Calculations on Li2ZrWN4 (Pc) with r2SCAN yield a high-frequency relative permittivity of 6.43, a frequency of the softest optical mode at the Brillouin-zone center of 102 cm-1, a top of the phonon spectrum at Γ with the LO–TO correction applied of 912 cm-1 and an average frequency of the IR-active modes of 373 cm-1. With r2SCAN, we obtain for Mg3P2 (Ia-3) a high-frequency relative permittivity of 6.41, a frequency of the softest optical mode at the Brillouin-zone center of 103 cm-1, a top of the phonon spectrum at Γ with the LO–TO correction applied of 412 cm-1 and an average frequency of the IR-active modes of 275 cm-1.